{"compound": "Y5Pd2Tl", "space_group": "Cmcm, No. 63", "method": "r2SCAN", "formation energy from the elements [eV per atom]": -0.55}
{"compound": "Si grown at 1000 °C and doped with Ga to 10^19 cm⁻³", "method": "VASP (PBEsol)", "log10 of the free hole concentration p in cm⁻³": 19.00, "log₁₀ of the charge carried by compensating defects in e per cm³": 12.83, "solute supersaturation Δμ [eV]": -0.311}
{"compound": "ZnSc2Ga2O7", "space_group": "R3m, No. 160", "method": "r2SCAN", "volume per atom [Å3/atom]": 11.2}
{"compound": "Ga4As3Sb strained by −1% and capped with Ga3InPAs3, anion layer first", "method": "PBEsol", "magnitude of the barrier strain [%]": 0.0562}